{"formula": "AgBi2O2(PO4)", "sg": "P2_1", "xc": "r2SCAN+rVV10", "magnetic moment [μB per atom]": 0.00}
{"formula": "RbLi3Sc2Sb2Te2", "sg": "R3m", "xc": "HSE06", "calculated least direct gap [eV]": 1.60, "calculated band gap with spin-orbit coupling [eV]": 0.75}
{"formula": "Sc4Hf4C7", "sg": "P2/m", "xc": "r2SCAN", "formation energy [eV per atom]": -0.83}
{"formula": "Mn5Sc3Ti4O16", "sg": "P1", "xc": "r2SCAN+U", "largest atomic moment [μB]": 4.17, "magnetisation [T]": 0.42, "lead of parallel spins over the best other order [meV per magnetic atom]": -22}
{"formula": "Zr2Fe2GeSi", "sg": "Pmn21", "xc": "r2SCAN", "shear modulus [GPa]": 89, "Young's modulus [GPa]": 222}
{"formula": "K2Ba9Sn3O4", "sg": "Cmmm", "xc": "r2SCAN+rVV10", "shear modulus [GPa]": 24, "Young's modulus [GPa]": 59}
{"formula": "Ti13Si3B20", "sg": "P-6m2", "case": "element: Si", "xc": "r2SCAN", "surface energy of the lowest termination of the easiest face [J/m²]": 2.28, "work function of the lowest termination of the easiest face [eV]": 4.99, "share of Si in the easiest face as seen from above [%]": 87}
{"formula": "CsNaMnAs2O6", "sg": "Pc", "xc": "r2SCAN+U", "largest atomic moment [μB]": 4.01, "magnetisation [T]": 0.00, "lead of parallel spins over the best other order [meV per magnetic atom]": -2}
{"formula": "Sr2CaONH (001)", "sg": "Pnma", "xc": "HSE06, as a correction to r2SCAN", "ionisation energy by HSE06 at the most stable face [eV]": 3.06, "electron affinity by HSE06 [eV]": -0.07}
{"formula": "ZnNi12O6(OH)10F4", "sg": "C2/m", "xc": "r2SCAN+U", "remark": "the magnetic order is undecided", "largest atomic moment [μB]": 1.70, "magnetisation [T]": 0.25, "lead of parallel spins over the best other order [meV per magnetic atom]": -52}
{"formula": "RbSnGeSiP3", "sg": "I4/m", "xc": "r2SCAN+rVV10", "volume [Å³ per atom]": 28.4}
{"formula": "GeSi15C16", "sg": "Pm", "xc": "r2SCAN+rVV10", "density [g/cm³]": 3.42, "energy above competing phases [meV/atom]": 26, "cohesive energy [eV/atom]": 6.52}
{"formula": "Sr12Pd12Ag12Zn8Ga", "sg": "Pm-3m", "xc": "r2SCAN", "volume [Å³ per atom]": 21.6}
{"formula": "Pb2ZrO4", "sg": "P4_2/mbc", "xc": "HSE06", "formation energy [eV per atom]": -2.13}
{"formula": "PbTeSe3", "sg": "R3c", "xc": "HSE06", "calculated band gap [eV]": 1.10}
{"formula": "AlPoI (010)", "sg": "Pnma", "xc": "r2SCAN+rVV10", "surface energy [J/m²]": 0.11}